Simulation summary

With DFT-r2SCAN, we obtain for CuRh₄Zr₃ (Pmmm) a colour CIELAB (L*) of 77, a colour CIELAB (a*) of -1, a colour CIELAB (b*) of 1 and a colour CIELAB (C*) of 1.
With DFT-r2SCAN, we obtain for AuNb₁₄W (Cmmm) a colour CIELAB (L*) of 83, a colour CIELAB (a*) of 1, a colour CIELAB (b*) of 5 and a colour CIELAB (C*) of 6.
With DFT-r2SCAN, we obtain for Ag₃Au₄Ga (Immm) a colour CIELAB (L*) of 90, a colour CIELAB (a*) of 0.00, a colour CIELAB (b*) of 15 and a colour CIELAB (C*) of 15.
With DFT-r2SCAN, we obtain for MgPtZn₂ (Fm3̄m) a colour CIELAB (L*) of 85, a colour CIELAB (a*) of 13, a colour CIELAB (b*) of 39 and a colour CIELAB (C*) of 41.
With DFT-r2SCAN, we obtain for N₂SbSnZr₄ (P6̄m2) a colour CIELAB (L*) of 79, a colour CIELAB (a*) of -2, a colour CIELAB (b*) of 1 and a colour CIELAB (C*) of 2.
Calculations on CoFeIr₂ (P4/mmm) with DFT-r2SCAN yield a colour CIELAB (L*) of 89, a colour CIELAB (a*) of -1, a colour CIELAB (b*) of 1 and a colour CIELAB (C*) of 2.
Calculations on Mn₃Ni₅ (Cmmm) with DFT-r2SCAN yield a colour CIELAB (L*) of 85, a colour CIELAB (a*) of 0.00, a colour CIELAB (b*) of 2 and a colour CIELAB (C*) of 2.
With DFT-r2SCAN, we obtain for Pt₄Rh₄W (P1) a colour CIELAB (L*) of 88, a colour CIELAB (a*) of 0.00, a colour CIELAB (b*) of 1 and a colour CIELAB (C*) of 1.
Calculations on C₃Er₂Mo₂ (C2/m) with DFT-r2SCAN yield a colour CIELAB (L*) of 73, a colour CIELAB (a*) of -1, a colour CIELAB (b*) of 8 and a colour CIELAB (C*) of 8.
With DFT-r2SCAN, we obtain for Rh₂SbSc (Fm3̄m) a colour CIELAB (L*) of 70, a colour CIELAB (a*) of 4, a colour CIELAB (b*) of -10 and a colour CIELAB (C*) of 11.
Calculations on pyrite-type As₂Si with DFT-r2SCAN yield a colour CIELAB (L*) of 76, a colour CIELAB (a*) of 1, a colour CIELAB (b*) of -4 and a colour CIELAB (C*) of 4.
With DFT-r2SCAN, we obtain for Hf3Zr2Bi2 (C2/m) a colour CIELAB (L*) of 75, a colour CIELAB (a*) of 1, a colour CIELAB (b*) of 0.00 and a colour CIELAB (C*) of 1.